With GW (G0W0@r2SCAN), we obtain for AuCl3 (auric chloride) [P2_1/c] a computed E_gap of 2.92 eV.
Calculations on CrV3P4 [Pm] (+2% biaxial strain in the (001) plane) with vdW-DF-cx yield a computed E_gap of 0.00 eV.
With vdW-DF3-opt1, we obtain for ordered PbHgSe0.5Te0.75S0.75 [Pm] a computed E_gap of 0.00 eV.
With PBEsol+SOC, we obtain for Co2Pt2PdNi [P4mm] (+0.75% biaxial strain in the (001) plane) a computed E_gap of 0.00 eV.
With r2SCAN, we obtain for thortveitite-type zinc pyrovanadate (-1.5% biaxial strain in the (001) plane) a computed E_gap of 2.22 eV.
With HSE06, we obtain for SbBSe [R-3m] (+4.5% biaxial strain in the (0001) plane, other dimensions held) a computed E_gap of 0.00 eV.
With HSE06, we obtain for ordered Si0.5Ge1.5N2O [P1] (+1.5% biaxial strain in the (001) plane) a computed E_gap of 4.83 eV.
With HSE06, we obtain for ZnIn3AsSe4 [P1] (P1 order with 50% unlike pairs) a computed E_gap of 1.70 eV.
With HLE17, we obtain for Ba2CuNi3P8 [P-4m2] a computed E_gap of 0.00 eV.
With HSE06, we obtain for Mn3Ir [P6_3/mmc] (at 2 GPa) a computed E_gap of 0.00 eV. Experimentally, Mn3Ir (L12 (AuCu3 type), Pm-3m) at ambient pressure has a band gap of 0 eV (metallic, no gap).
With HSE06, we obtain for ordered NiAl0.5In0.5 [Pmma] a computed E_gap of 0.00 eV.
Calculations on CSe2 (carbon diselenide) [P4_2/mnm] (started as P42/mnm) with HSE06 yield a computed E_gap of 2.93 eV.